Computed values

When rhombohedral Sr8PtN4 [R-3m] is calculated with r²SCAN+rVV10, the stiffness coefficient c11 is 78.7 GPa, the stiffness coefficient c12 is 24.9 GPa, the stiffness coefficient c13 is 16.3 GPa, the stiffness coefficient c33 is 64.8 GPa, the stiffness coefficient c44 is 12.5 GPa and the stiffness coefficient c14 is -3.3 GPa. When rhombohedral Zn3Ga3Al [R-3] is calculated with r²SCAN, the Ga NQCC (absolute value) is 4.38 MHz, the highest pure quadrupole resonance frequency of gallium is 2.43 MHz and the electric field gradient V_zz at Al is 0.01 ×10²¹ V/m².